ScAsSe$_{2}$Te (space group R3m), freestanding sheet, number of layers: 2 by PBE+D3(BJ) (remark: doubtful) => vacuum work function 6.32 eV
Mg$_{3}$H$_{4}$O$_{5}$ (space group P$\bar{3}$m1), neutral vacant O site ($\mathrm{Va_{O}}$) (site 2 of 3), 48-atom supercell, referenced to the pure elements by PBE+D2 (remark: doubtful: it includes the strain energy of another functional's geometry) => defect formation energy 3.93 eV
SrPbSnTiO$_{6}$ (space group P4mm) by DFT-PBEsol => mean atomic volume 12.8 A^3/atom
PbSbS$_{2}$Br (space group C2/m) by DFT-PBEsol => mean atomic volume 27.6 A^3/atom
CrFeAl$_{2}$ (space group P4/mmm), W dopant on a Cr site ($\mathrm{W_{Cr}}$), 1 out of 8 by DFT (LDA) (remark: doubtful) => total magnetization of the cell 1.095 Bohr magnetons
Ga4Te3Se (space group P3m1), Bi substituting for Se, 1 in 4 by PBE+D3(BJ) => energy of substitution 1.48 eV
(110)-oriented Ti$_{2}$RuCu surface (space group P4/mmm), 4.3 Å thick film by DFT-r2SCAN => surface formation energy 2.02 J m-2
ordered Sn$_{0.5}$Si$_{0.5}$ (space group Pmma) by PW91 => calculated E$_{g}$ 0.00 eV
NiSi$_{3}$P$_{4}$ (space group I$\bar{4}$2m) by DFT (LDA) => calculated largest E$_{g}$ near the Fermi energy 0.269 eV, calculated electronic gap between occupied and empty levels 0.269 eV
K$_{2}$Na$_{2}$Pb$_{2}$P$_{3}$N (space group Fmm2) by DFT-PBEsol (remark: doubtful: it includes the strain energy of another functional's geometry) => formation energy from the elements 0.11 eV atom⁻¹
(100)-oriented theta-Al$_{2}$O$_{3}$ surface, 17.4 Å thick film by DFT-r2SCAN => surface formation energy 0.80 J m-2; vs expt.: Al2O3 (phase not stated): mean surface energy = 0.905 J/m² (polycrystal)
ordered Si$_{0.5}$Ge$_{0.5}$ (space group P3m1), neutral vacant Si site ($\mathrm{Va_{Si}}$) (site 1 of 6), 48-atom host supercell by DFT-PBE (remark: doubtful) => total magnetization of the cell 0.318 Bohr magnetons, highest spin moment of any atom 0.038 Bohr magnetons
Mo4AlS8 (space group I-4m2), Br substituting for S (3-fold site), 1 in 16 by PET-OMat-S (machine-learned potential) => energy of substitution 0.96 eV
Co, slab cut parallel to the (111) plane, approximately 10 Å thick by DFT (LDA) (remark: doubtful: a missing or small moment may come from starting with too little spin, or none) => vacuum work function 5.56 eV
lautite (CuAsS) by DFT-PBEsol => D(E) averaged from about 0.4 eV below to about 0.4 eV above E$_{F}$ 0.108 states/eV per atom
InGa$_{2}$P$_{2}$As, slab cut parallel to the (100) plane, ≈8-Å-thick layer with the outermost As substituted by Sb, indices in the ordered crystal's lattice basis by SCAN => electron affinity 3.83 eV
MoC, slab cut parallel to the (11$\bar{2}$0) plane, approximately 7 Å thick by DFT (LDA) => vacuum work function 4.56 eV
La$_{2}$Cu$_{2}$Cd (space group Cmmm) by SevenNet-l3i5 (machine-learned potential) => bulk elastic modulus 52 GPa
(100)-oriented ordered PtGe$_{0.5}$Si$_{0.5}$ surface (space group Pmma), 5.0 Å thick film by DFT (LDA) (remark: doubtful: it includes the strain energy of another functional's geometry) => surface formation energy 1.11 J m-2
Cu$_{3}$TeS$_{3}$Cl (space group R3m), Br dopant on a Cl site ($\mathrm{Br_{Cl}}$), 1 out of 4 by LAK (remark: doubtful: it includes the strain energy of another functional's geometry) => energy of substitution 0.56 eV
LiCl (space group Immm), (110) biaxial strain, ε$_{∥}$ = +1.5% by PBE0+D4 => calculated largest E$_{g}$ near the Fermi energy 8.487 eV, calculated electronic gap between occupied and empty levels 8.487 eV; vs expt.: unstrained LiCl (NaCl structure, Fm-3m): band gap = 9.4 eV
Hg4Zn2Se2STe3 (space group Pm) by DFT-PBEsol => mean atomic volume 28.8 A^3/atom
SnPbF$_{4}$ (space group P4/mmm) by MS2 (remark: doubtful: the cell and its end members may not have kept one structure) => ΔH$_{mix}$ relative to PbF$_{2}$ (Fm$\bar{3}$m) and SnF$_{2}$ (Fm$\bar{3}$m) -0.043 meV per atom
cinnabar-type HgSe (space group P3121) by DFT-PBEsol => length of lattice vector a 4.262 angstrom, c-axis lattice parameter 9.690 angstrom